Calculated properties

Calculations on a Si vacancy near the SiO<sub>2</sub>/4H-SiC interface, with SiO<sub>2</sub> on both polar faces (SiC side of interface 2 between C-face 4H-SiC(000-1) and SiO<sub>2</sub>, depth 6.4 Å, site with bonds to 4 C) with HSE06 hybrid DFT (remark: one site in one model; one charge is only metastable; this method missed its lab check) yield a vertical level above valence band of 4H-SiC (charge -3 to -4) of 3.59 eV, a relaxation energy after the vertical transition (charge -3 to -4) of 0.42 eV, a vertical level above valence band of 4H-SiC (charge -4 to -3) of 2.81 eV, a relaxation energy after the vertical transition (charge -4 to -3) of 0.37 eV and a mass-weighted displacement ΔQ between the charge states (-3/-4) of 0.9 amu^½ Å.